Computed values

CsRbCdCl4 (I4mm) by r2SCAN+rVV10 → main component Vzz of the EFG tensor at Cs -2.23 ×10²¹ V/m², Cs quadrupolar asymmetry parameter ηQ 0.00, magnitude of the Cs quadrupole coupling constant 0.185 MHz, highest zero-field quadrupole resonance frequency of the Cs nuclei 0.040 MHz, main component Vzz of the EFG tensor at Rb -0.76 ×10²¹ V/m², Rb quadrupolar asymmetry parameter ηQ 0.00
Sc2Se3 (R-3c) by DFT (r2SCAN) → pressure coefficient of the band gap dE_g/dP -18.1 meV/GPa, calculated volume deformation potential of the band gap aV 1.30 eV, calculated V(∂Eg^dir/∂V) 1.41 eV, hydrostatic bulk modulus 71.9 GPa
Ba2InTe4 (P-1) by hybrid DFT (HSE06) → calculated energy gap 1.17 eV
C24H24Cu2N6O12 (P-1) by hybrid DFT (HSE06) → largest sphere-integrated Cu moment magnitude 0.75 μ_B
V4GaSn (P4/mmm) by DFT (r2SCAN) → main component Vzz of the EFG tensor at Ga -6.98 ×10²¹ V/m², Ga quadrupolar asymmetry parameter ηQ 0.00, magnitude of the Ga quadrupole coupling constant 28.9 MHz, highest zero-field quadrupole resonance frequency of the Ga nuclei 14.4 MHz, main component Vzz of the EFG tensor at Sn -12.1 ×10²¹ V/m², Sn quadrupolar asymmetry parameter ηQ 0.00
Ca2V2O7 (C2/m) by DFT (r2SCAN) → B/G ratio 2.50, longitudinal sound velocity vL 6.34 km/s, transverse wave speed cT 3.24 km/s, average speed of sound 3.63 km/s, Debye temperature (ΘD) 441 K, minimum lattice thermal conductivity κ_min 1.2 W m⁻¹ K⁻¹
MnPd3O8 (R-3m) by DFT (r2SCAN) → conduction-band effective mass 1.50 m0
SrPd2GaGe (P4/nmm) by DFT (r2SCAN) → mean Bader atomic volume of strontium 18.2 Å³, mean Bader atomic volume of palladium 22.2 Å³, mean Bader atomic volume of gallium 17.4 Å³, mean Bader atomic volume of germanium 19.0 Å³